Simulation summary

DFT (PBEsol) run on Zr3ScFeCo3 in C2/c (remark: doubtful: it relaxed to a cell whose proportions differ from the given one's by over 8%) finished: DOS near E_F (about ±0.4 eV) = 0.760 states/eV per atom, spin polarization near the Fermi level = 12.04 %, maximum local spin moment = 0.807 μB, excess enthalpy over a mechanical mixture of I4/mmm Sc4FeCo3 and I4/mmm Zr4FeCo3 = -18.04 meV/atom
r²SCAN+D4+SOC run on Cd3Ag2Au4 in C2/m finished: DOS near E_F (about ±0.4 eV) = 0.269 states/eV per atom
DFT (r2SCAN) run on La6CoZn2 in P-62m finished: DOS near E_F (about ±0.4 eV) = 1.154 states/eV per atom
HSE06+D3(BJ) run on V2W2S7Se in P3m1 finished: DOS near E_F (about ±0.4 eV) = 0.040 states/eV per atom, spin polarization near the Fermi level = 48.65 %, maximum local spin moment = 1.164 μB